Computed values

Formula & System & Method & Remark & Result \\
\hline
H–Si(110) (one H on each surface Si) & ordered monolayer of the alkyne C12H5F17 (Si-H* + R-C≡CH → Si-CH=CHR*, R = 1H,1H,2H,2H-perfluorodecyl), 2.39 × 10¹⁴ molecules/cm², 1 per cell & rev-vdW-DF2 & - & number of gauche defects in the chains 0 per cell; mean number of adsorbate–substrate bonds 1 per molecule; bond length between the molecule's anchoring C atom and the substrate Si 1.88 angstrom \\
unpassivated (110) face of rutile-structured SnO2 & ordered monolayer of the carboxylic acid C12H25NO2 (R-COOH → RCOO* + H*, R = 11-aminoundecyl, H* on a surface anion), 3.11 × 10¹⁴ molecules/cm², 2 per cell & rev-vdW-DF2 & sensitive to the slab's thickness & number of gauche defects in the chains 0 per cell; mean number of adsorbate–substrate bonds 1.5 per molecule; average O–Sn bond length (molecule–surface) 2.17 angstrom \\